First-principles data

| Crystal | Symmetry | Theory | Result |
|---|---|---|---|
| Ca2ZrTiAs4 | P2/m | r2SCAN | centroid of the occupied As 4p PDOS (E_F = 0) -2.51 eV |
| FrMnGaF6 | Imma | r²SCAN+U | splitting between the top valence band and the next same-spin band 0.36 eV |
| Cr3Ni12Zn | P4/mmm | r2SCAN | occupation n_3d per Cr atom 5.1; centroid of the occupied Cr 3d PDOS (E_F = 0) -2.48 eV; occupation n_3d per Ni atom 8.8; centroid of the occupied Ni 3d PDOS (E_F = 0) -2.12 eV; occupation n_3d per Zn atom 10; centroid of the occupied Zn 3d PDOS (E_F = 0) -7.34 eV |
| BaSrMg10 | Pmmm | r2SCAN | small-sphere absorption in water over the 400–700 nm range 16 μm²/μm³; small-sphere absorption in water over the 700–1350 nm range 3.8 μm²/μm³ |
| LiPaBr6 | C2 | r²SCAN+rVV10 | principal EFG component V_zz at the Li site -0.043 ×10²¹ V/m²; electric field gradient asymmetry η at the lithium nucleus 0.37; unsigned quadrupole coupling constant (QCC) of Li 0.042 MHz; frequency of the uppermost Li NQR line 0.021 MHz; principal EFG component V_zz at the Pa site -3.00 ×10²¹ V/m²; electric field gradient asymmetry η at the protactinium nucleus 0.47 |
| Co2PtSb6 | P-31m | r2SCAN | ε″ (interband, 0.5 eV) 39; ε″ (interband, 0.75 eV) 18; ε″ (interband, 1 eV) 16; ε″ (interband, 1.25 eV) 16; ε″ (interband, 1.5 eV) 23; ε″ (interband, 2 eV) 34 |
| Y3Fe6Co2Ni | R-3m | r2SCAN | magnetic moment per atom 1.5 μB per atom |
| La4Cu2N | I4/mmm | r2SCAN | ε″ (interband, 0.5 eV) 42; ε″ (interband, 0.75 eV) 24; ε″ (interband, 1 eV) 23; ε″ (interband, 1.25 eV) 16; ε″ (interband, 1.5 eV) 14; ε″ (interband, 2 eV) 16 |
| Yb2Ga | Pnma | r2SCAN | Yb 5d projected DOS at the Fermi level (states/eV per Yb atom) 0.61; Yb 4f projected DOS at the Fermi level (states/eV per Yb atom) 1.29; Ga 4s projected DOS at the Fermi level (states/eV per Ga atom) 0.013; Ga 4p projected DOS at the Fermi level (states/eV per Ga atom) 0.92 |
| Na3Bi3PaTe8 | R-3m | r²SCAN+rVV10 | energy above the convex hull 25 meV atom⁻¹; crystal binding energy relative to isolated atoms 3.23 eV per atom; density 6.30 g/cm³; energy of formation including the spin-orbit interaction -0.650 eV per atom |
| C18H24N6O6S2 | P-1 | r²SCAN+rVV10 | Bader partial charge averaged over C sites 0.16 e; Bader partial charge averaged over H sites 0.29 e; Bader partial charge averaged over O sites -1.41 e; Bader partial charge averaged over N sites -1.33 e; Bader partial charge averaged over S sites 3.39 e |
| Mg4SnBi | C2/c | r2SCAN | real part ε_1 of the complex permittivity for 633 nm light 17; ε_2 at 633 nm 25 |